Computed values

At the r2SCAN level, Rb₂NbF₂Br₄ (space group C2/m) shows a lattice parameter along the a axis of 9.548 angstrom, a cell length b of 10.58 angstrom, a cell length c of 7.017 angstrom, a density of 3.829 g/cm3, a mean nearest-neighbour distance of 2.493 angstrom and a lattice angle β of the conventional cell of 130.5 deg.

At the LDA level, CdO (112̄0) (space group P6₃/mmc) (9.6 Å film) shows an ionization potential of 5.66 eV.